Calculated properties

1. rhombohedral Cd1 O8 Pb1 Tl4 [R3m, #160]: r²SCAN formation enthalpy -0.9 eV/atom
2. orthorhombic La1 Li1 O3 Sr1 [Pnma, #62]: r²SCAN formation enthalpy -3.0 eV/atom